Computed values

Crystal & Symmetry & System & Functional & Remark & Result \\
\hline
Al₇BN₈ & Cm & substitutional tungsten on the aluminum site (WAl), atomically ordered alloy, substitution at the 4b Wyckoff site, 4 neighbouring N atoms, average site–N distance 1.90 Å & DD-RSH-CAM & - & full width at half maximum of the emission band at 300 K for hole capture at charge +1 0.75 eV \\
amorphous SiO₂ surface of 4.1 OH/nm² carrying the O-WF₅* product of the WF₆ step O-H* + WF₆ → O-WF₅* + HF & - & H2 adsorbed, A = 1.45 nm² per cell & transition-state theory on ωB97M-V//r²SCAN+rVV10 & not checked against measurements; one patch of a glass that a learned potential made; the reference surface relaxed to a lower form; the slab has a lower form & log10 of the first-order rate constant for molecular desorption in s⁻¹ at 150 °C 12.9; log10 of the first-order rate constant for molecular desorption in s⁻¹ at 250 °C 12.8; log10 of the first-order rate constant for molecular desorption in s⁻¹ at 350 °C 12.8; log10 of the first-order rate constant for molecular desorption in s⁻¹ at 450 °C 12.7 \\
fluorinated α-Al2O3(0001), with 15.3 bridging F per nm² & - & - & HSE06//r²SCAN+rVV10 & a thin slab's edges, which may be those of its other face & VBM vs. vacuum -10.19 eV; E_C relative to E_vac -1.50 eV \\
EtOH adsorbed on amorphous HfO2 with 6.7 F per nm² & - & intact molecule, surface coverage 0.84 nm^-2 & RPBE-D3//r²SCAN+rVV10 & not checked against measurements; one small patch, and a learned potential made the glass; the surface is metastable, as it has a lower form; a bond of the surface opens & adsorbate binding energy E_b (more negative = stronger binding) -1.31 eV \\
free pair of neutral chlorine and cadmium atoms & - & zero of energy at infinitely separated atoms, lowest electronic state obtained & scalar-relativistic Hartree-Fock & not checked against measurements & interaction energy at a separation of 0.7 Å 525.6 eV; interaction energy at a separation of 0.8 Å 313.1 eV; interaction energy at a separation of 0.9 Å 192.0 eV; interaction energy at a separation of 1 Å 122.4 eV; interaction energy at a separation of 1.1 Å 80.64 eV; interaction energy at a separation of 1.2 Å 54.02 eV \\
decomposition of surface-bound CH₃NCH to surface-bound CH₃NC and hydrogen adatom on Cu(111) & - & - & RPBE//rev-vdW-DF2 & - & activation barrier relative to the adsorbed reactant 0.77 eV \\
amorphous InGaZnO₄ generated with a cooling rate of 270 K/ps & - & O atom (bonded to 3 In; 4.00 Å from the defect) at an O vacancy (charge +2; the missing O was bonded to 1 In, 1 Ga and 2 Zn; nearest metals Ga at 2.2 Å, In at 2.4 Å, Zn at 2.7 Å, Zn at 2.9 Å and Ga at 3.3 Å) & r2SCAN meta-GGA & not checked against measurements; a learned potential made the glass; without the cell's charged background, about 0.2 eV higher per unit of positive charge; with the core hole its sign may differ & initial-state chemical shift of the O 1s binding energy from its mean in the defect-free film -0.64 eV; O 1s BE shift (initial state only, same atom, defective minus pristine) -0.12 eV \\
(111)-oriented silicon passivated with one hydrogen atom on each topmost atom & - & ordered monolayer of the alkene C8H8 (Si-H* + R-CH=CH2 → Si-CH2CH2R*, R = phenyl) & optB88-vdW on rev-vdW-DF2 geometries & this kind of calculation missed its lab check & most favourable monolayer density in terms of energy per molecule (of 3.13, 3.91 and 5.21) 3.91 molecules/nm² \\